DFT results

| crystal | symmetry | case | method | remark | result | observed |
|---|---|---|---|---|---|---|
| ZnAlAsSe | P3m1 | - | r²SCAN+rVV10 | - | modulus of elasticity in shear 36 GPa; elastic modulus (E) 94 GPa | - |
| TbCoIn5 | P4/mmm | - | r²SCAN | - | calculated density 8.55 g/cc; energy above the convex hull of competing phases 0 meV/atom; density of states at the Fermi level 0.31 per eV per atom | - |
| TbNi2Al3 | P6/mmm | - | r²SCAN | - | modulus of elasticity in shear 84 GPa; elastic modulus (E) 205 GPa | - |
| NbTlI3BrCl2 (021) | P1, no. 1 | - | r²SCAN+rVV10 | - | specific surface energy 0.16 J m⁻² | - |
| Co2CaO4 | Pmmn, no. 59 | temperature: 300 | r²SCAN+U | - | lattice thermal conductivity along the c axis at 300 K (BTE, r2SCAN+U) 39.47 W/mK | - |
| Cr2O3 | Pbca | - | r²SCAN+DMFT at 600 K with no U on the anions | - | photon energy at which an insulator's DMFT absorption coefficient reaches 5 μm⁻¹ 2.1 eV; DMFT solar absorptance of an insulating film 200 nm thick 33 %; α(633 nm) from DMFT 2.2 per μm; reflectance at a wavelength of 633 nm from dynamical mean-field theory 25 %; computed paramagnetic bandgap E_g in the dynamical mean-field theory optics calculation 1.9 eV | Cr2O3 (eskolaite, R-3c): band gap = 3.5 eV |
| V2Te2O7F2 | P-1, no. 2 | - | Boltzmann equation in r²SCAN+U+rVV10 | without scattering by spins | smallest principal value of the lattice thermal conductivity tensor at 300 K from the Boltzmann transport equation with r²SCAN+U 1.08 W/mK; average lattice thermal conductivity at 300 K from the Boltzmann transport equation with r2SCAN+U 2.03 W/mK | - |
| CuSbTe2 | P3m1 | - | r²SCAN | - | average volume per atom 28.5 Å3/atom | - |
| Zn2MgO3 | P3m1, no. 156 | temperature: 300 | Boltzmann equation in PET-MAD, on a structure that the potential relaxed and DFT didn't | - | relative coherence contribution to the lattice thermal conductivity at 300 K (BTE, machine-learned potential) 0.83 %; four-phonon scattering fraction for heat-carrying phonons at 300 K (BTE, MLIP) 6.6 %; cutoff MFP giving half of the total lattice thermal conductivity at 300 K by the BTE with a machine-learned force field 82.6 nm; κ_L along a at 300 K (MLIP, BTE) 44.18 W/mK; κ_ph,b (300 K, MLIP + BTE) 44.18 W/mK; lattice thermal conductivity κ_L in the c direction at 300 K from the phonon BTE with a machine learning interatomic potential 31.02 W/mK | - |
| BaPbS3 | Pnma | (112) surface | r²SCAN | perhaps lowered by a distortion | specific surface energy 0.15 J m⁻² | - |
| MnSiB (110) | I4mm, no. 107 | non-spin-polarized | r²SCAN | - | specific surface energy 2.46 J m⁻² | - |
| RhSmS3 | Pnma, no. 62 | - | HSE06+D3 | 4f levels left out | computed smallest valence-to-conduction band separation at the same k-point 1.29 eV | - |
| Bi2MoO6 | Pca21 | temperature: 300 | r²SCAN+U | - | maximum directional κ_L at 300 K from the r2SCAN+U phonon Boltzmann transport equation 1.97 W/mK; r2SCAN+U BTE mean phonon thermal conductivity at 300 K neglecting phonon-isotope scattering 1.65 W/mK; 4-phonon to total scattering rate ratio τ_4ph⁻¹/τ_tot⁻¹ for heat-carrying modes (phonon BTE, r2SCAN+U, 300 K) 12.7 %; mean free path at which the normalized cumulative κ_ph reaches 0.5 at 300 K in r²SCAN+U BTE calculations 4.4 nm; lattice thermal conductivity along the a axis at 300 K from the Boltzmann transport equation with r2SCAN+U 1.78 W/mK; lattice contribution to the thermal conductivity along b at 300 K (Peierls–Boltzmann equation, r2SCAN with a Hubbard U correction) 1.17 W/mK | - |
| PtAsSe | P2_13, no. 198 | - | r²SCAN+rVV10 | - | net magnetic moment μ 0.00 μB/atom | - |
| thallium monotelluride (100) | Fm-3m, no. 225 | - | r²SCAN+rVV10 | - | specific surface energy 0.32 J m⁻² | - |
| NbScB4 | P6/mmm, no. 191 | - | r²SCAN | - | electron-phonon resistivity at 300 K 8.2 uOhm cm | - |
| HfZnN2 | P3m1, no. 156 | - | a fit to the RPA's screening (on r²SCAN's bands) | - | inverse screening radius 1.45 Å⁻¹ | - |
| Na2Ba3ZrP4O16 | P-3, no. 147 | - | r²SCAN | - | net magnetic moment μ 0.00 μB/atom | - |
| ordered IrGa0.5Al0.5 | Fm-3m, no. 225 | - | r²SCAN | - | calculated density 14.67 g/cc; energy above the convex hull of competing phases 16 meV/atom; cohesion energy 5.89 eV atom⁻¹; density of states at the Fermi level 0.24 per eV per atom | - |
| ordered BSe0.5S0.5 | P-3m1, no. 164 | - | r²SCAN+D4 | - | bulk modulus B 51 GPa | - |
| Al2SrGeO6 | R-3, no. 148 | temperature: 300 | Boltzmann equation in PET-MAD, on a structure that the potential relaxed and DFT didn't | - | orientationally averaged κ_ph at T = 300 K from the BTE with MLIP force constants 9.74 W/mK; highest principal lattice thermal conductivity at 300 K from the Peierls–Boltzmann equation with a machine-learned force field 11.17 W/mK; MLIP-BTE phonon thermal conductivity at 300 K, minimised over all directions 6.87 W/mK; highest-to-lowest directional ratio of lattice thermal conductivity κ_l at 300 K obtained by solving the BTE with a machine learning potential (MLP) 1.63; κ_L,avg (300 K, isotopically pure, BTE, MLIP) 9.86 W/mK; average phonon broadening relative to mode frequency at 300 K from the BTE with a machine-learning force field 1.36 % | - |
| IrB | F-43m | - | r²SCAN+rVV10 | - | bulk modulus B 228 GPa | - |
| ZnMg2N2 | R-3m, no. 166 | - | r²SCAN | - | modulus of elasticity in shear 43 GPa; elastic modulus (E) 113 GPa | - |
| Co2Al5 | P63/mmc | - | r²SCAN | - | modulus of elasticity in shear 95 GPa; elastic modulus (E) 231 GPa | - |